DFT results

We ran PBE on a slab cut parallel to the (101̄0) plane of TaN (thickness ≈ 8 Å, V substituted for the outermost Ta) and found that its average nearest-neighbor distance is 2.050 angstrom, its vertical height h between the lowest and highest atoms is 5.290 angstrom and its nearest-neighbour separation between a substitutional atom and the host film is 1.977 angstrom. When the (101̄0) face of wurtzite GaAs (10.4 Å thin film) is calculated with LDA (remark: doubtful: it includes the strain energy of another functional's geometry), the surface energy per unit area is 0.69 J/m^2. Experiment gives GaAs (F-43m) a surface energy of 0.87 J/m² ((110) face, fracture energy, fracture experiments).